Within SevenNet-0 (machine-learned potential), a zinc substitutional on germanium in triclinic La3Pt3Ge (space group No. 2) (1 in every 4 substituted) is found to have a substitutional energy of 0.43 eV.
A silicon substitutional on germanium in tetragonal Ni2ZrGe2 (space group No. 139) (1 in every 10 substituted) was studied in r2SCAN, where its substitutional energy equals -0.68 eV.
As substituting for S (site 3 of 4) in Cd6ZnS4Se3 (space group R3m) (1 in 12) was studied in r2SCAN, where its substitutional energy equals 2.52 eV.
A silicon substitutional on gallium (site 5 of 6) in monoclinic Ga6NP3As2 (space group No. 6) (1 in every 12 substituted) was studied in LDA (remark: doubtful: it includes the strain energy of another functional's geometry), where its substitutional energy equals 0.40 eV.
Within PBEsol, a lead substitutional on gallium in hexagonal Nb3GaC2 (space group No. 194) (1 in every 8 substituted) is found to have a substitutional energy of 1.28 eV.
Within PBEsol, P substituting for S (3-fold site) in Ag2Cr2SiS6 (space group C2/m) (1 in 18) (remark: not the ground state) is found to have a substitutional energy of 1.23 eV.
Within mBEEF, a gold substitutional on palladium (next to 8 Pd and 4 Sc) in tetragonal LaScPd6 (space group No. 123) (1 in every 24 substituted) (remark: doubtful: it includes the strain energy of another functional's geometry) is found to have a substitutional energy of -0.35 eV.
Sb substituting for Os in Cs2K2OsO4 (space group C2/m) (1 in 4) was studied in HSE06 (remark: doubtful: it includes the strain energy of another functional's geometry), where its substitutional energy equals 0.97 eV.
A niobium substitutional on titanium (3-fold site) in hexagonal Ti3C2Si (space group No. 194) (1 in every 24 substituted) was studied in r2SCAN, where its substitutional energy equals 0.45 eV.
Within r2SCAN, a cadmium substitutional on indium (site 1 of 2) in monoclinic ThIn2PbTe4 (space group No. 10) (1 in every 8 substituted) is found to have a substitutional energy of 0.81 eV.
A selenium substitutional on bromine in trigonal Cs2LiIrBr6 (space group No. 164) (1 in every 18 substituted) was studied in r2SCAN+D3(BJ)-ATM, where its substitutional energy equals 1.89 eV.
A copper substitutional on indium in hexagonal YInO3 (space group No. 185) (1 in every 6 substituted) was studied in PBEsol, where its substitutional energy equals 3.30 eV.
A tellurium substitutional on bismuth in orthorhombic Cs2AuBi (space group No. 63) (1 in every 8 substituted) was studied in PBEsol, where its substitutional energy equals -0.40 eV.
An arsenic substitutional on tin in trigonal TaSn2 (space group No. 153) (1 in every 18 substituted) was studied in LDA (remark: doubtful: it includes the strain energy of another functional's geometry), where its substitutional energy equals -0.12 eV.
Within HSE06, Ni substituting for Al in MoSi2-type Au2Al (space group I4/mmm) (1 in 9) is found to have a substitutional energy of 1.09 eV.
A cadmium substitutional on silver in rhombohedral KAgF6 (space group No. 166) (1 in every 4 substituted) was studied in HSE06 (remark: doubtful: it includes the strain energy of another functional's geometry), where its substitutional energy equals 0.66 eV.